Calculated properties

adsorbate-free Ru(0001), C atom (bonded to N and 3 C; C-N 1.50 Å, C-C 1.52 to 1.53 Å) of intact adsorbed Mo(NtBu)2(NMe2)2, surface coverage 0.63 nm⁻² by r2SCAN on r2SCAN+rVV10 geometries (remark: partly dissociated, with a bond stretched by over 18%) → Bader charge of C (ground state) 0.38 e, Bader charge of C (with the core hole, counting its charge) -0.69 e, adsorbate's gain of Bader electrons with the core hole (which overstates the charge transfer) 0.67
Nb₄N₃ [I4/mmm] by DFT-r2SCAN → formation energy -1.14 eV per atom
gaseous Ni(OMe)2, name: dimethoxonickel by binary-encounter-Bethe (BEB) theory on G0W0 levels//ωB97X-D3(BJ) (remark: not checked against measurements) → total electron-impact ionization cross section at 10 eV 0.0118 Å², total electron-impact ionization cross section at 12 eV 0.550 Å², total electron-impact ionization cross section at 15 eV 1.66 Å², total electron-impact ionization cross section at 20 eV 4.23 Å², total electron-impact ionization cross section at 30 eV 8.09 Å², total electron-impact ionization cross section at 50 eV 11.8 Å²
thermal ALD of HfSi on Si-terminated HfSi(210) (axes b < c < a) from Hf(N(CH3)2)3Cp, then Si2Cl6, then H2, doses: 10 Pa for 2 s then 100 Pa for 10 s then 100 Pa for 10 s, with 5 s purges by a mean-field microkinetic model on r2SCAN+rVV10//rev-vdW-DF2 (worse than guessing on published processes) (remark: this model missed its lab check; the model has no sink for the precursor's carbon, so any that stays limits growth; some by-products' volatility is assumed; no growth of HfSi, with solid HfN favoured; that may be false, as this functional puts deposition too far uphill) → net Hf growth per cycle (400 °C) 0.00 atoms/nm², net Si growth per cycle (400 °C) 0.00 atoms/nm²
otherwise clean AlN(10-10), reaction GaCl2* → GaCl* + Cl* (decomposition of an adsorbed fragment; the group's Cl moves to a surface Al atom that is three or more bonds from its site, and its Ga atom bonds to a surface N atom that is two bonds from its site) at two bonded surface atoms (Al-H and N-GaCl2), 1.23 nm² cell by HSE06-D3(BJ)//r2SCAN+rVV10 (remark: not checked against measurements; the initial surface has a lower form; the surface rearranged as it relaxed) → reaction energy -0.54 eV
polar orthorhombic (Pca21) HfO2 with Sc on 12.5% of the cation sites and W on 6.25% of the cation sites, stress-free, one quasi-random Hf26Sc4W2O64 cell, lowest unconstrained path found for polarization reversal in 32 formula units by r2SCAN+rVV10 (remark: not checked against measurements) → switching barrier 41.4 meV per formula unit
α-alumina, Si_Al–N_O complex, charge +1, C1 symmetry, atom: the defect's Si, with 5 O and 1 N as neighbours by DFT-r2SCAN → single-atom (Einstein) wavenumber (stiffest axis, with all other atoms held) 574 cm-1, single-atom (Einstein) wavenumber (middle axis, with all other atoms held) 507 cm-1, single-atom (Einstein) wavenumber (softest axis, with all other atoms held) 478 cm-1
the reaction CH3CH(CH3)OH* → CH3CH(CH3)O* + H* on Mo(110) precovered with 2.3 (EtCp) per nm², 1.75 nm² cell by r2SCAN+rVV10//rev-vdW-DF2 (remark: the same calculation in rev-vdW-DF2 missed its lab check on clean surfaces' barriers; any barrier to entering the layer is left out) → energy of the transition state relative to the gas-phase reactant -0.47 eV
amorphous indium gallium zinc oxide with an atomic ratio of In:Ga:Zn = 2:3:1, O atom (bonded to 1 In, 1 Ga and 2 Zn; 2.87 Å from the defect) at an O vacancy holding two H (charge +2; as one H on metal and a hydroxyl; the missing O was bonded to 1 In and 2 Ga; nearest metals Ga at 1.9 Å, In at 2.1 Å, Ga at 2.5 Å, In at 3.1 Å and Ga at 3.5 Å) by HSE06 on r2SCAN geometries (remark: such values missed their lab check; a learned potential made the glass) → quadrupole coupling C_Q of ¹⁷O -1.70 MHz
single Ir impurity in phosphosilicate glass at 1 P : 8 Si, q = 0, average of the lowest-energy sites of the cells by HSE06 on r2SCAN geometries (remark: not checked against measurements; the glass is a bond-switching model) → solution energy (against a free Ir atom) -2.45 eV
a-SiO₂ surface at a free OH coverage of 1.4 per nm², one impact of a neutral 25 eV H atom, θ = 0° from the surface normal, impact parameter b = 0.34 Å (O, depth 0.6 Å) and 1.46 Å (Si, depth 1.2 Å), T_slab = 0 K, depth = 0 at the topmost host atom, negative above by r2SCAN molecular dynamics (remark: one trajectory, not a mean; a learned potential made the glass) → kinetic energy of the projectile (at 5.2 fs) 21.29 eV, kinetic energy of the projectile (at 6.2 fs) 22.20 eV, kinetic energy of the projectile (at 15.8 fs) 22.34 eV, kinetic energy of the projectile (at 26.4 fs) 19.33 eV, kinetic energy of the projectile (at 37.8 fs) 20.42 eV, kinetic energy of the projectile (at 48 fs) 20.32 eV
SiF₄ on free-standing monolayer MoS₂ with 1/16 of the top-layer S atoms removed, intact molecule, surface coverage 0.72 nm^-2 by HSE06-D3//r2SCAN+rVV10 (remark: not checked against measurements) → adsorption energy (negative if bound) -0.34 eV